At the r2SCAN with a full core hole level, an O atom (neighbours Zn at 1.93 Å (which has 4 O), Zn at 2.04 Å (4 O), Zn at 2.07 Å (4 O), In at 2.18 Å (5 O)) in a-InZnO (In:Zn = 1:5) (pristine structure from quench run 3, 1 eV line broadening, absolute energy scale set by the measured peak of ZnO) (remark: such values missed their lab check; a learned potential made the glass) shows a photon energy of the 5th of 5 absorption maxima at the oxygen K edge of 546.1 eV.